With r2SCAN+rVV10, we obtain for the band of the bend of CH bonded to two C and Ru (mixed with the Si-O stretch of OH bonded to Ru and Si; the 5th highest in wavenumber of 5 such; 7 modes per cell) at the reacting site before the step O-Ru(C5H5)* + HCOOH → O-Ru(O2CH)* + CpH (earlier: RuCp2 binds at O-H and loses Cp as CpH) on OH-terminated α-cristobalite SiO₂(101) with 4.9 single Si-OH groups per nm² (lateral cell size 1.6 nm²) (remark: such values missed their lab check in r2SCAN+rVV10) an intensity-weighted band center in the harmonic approximation of 853 cm⁻¹ and an ω_harm (D in place of H) of 724 cm⁻¹.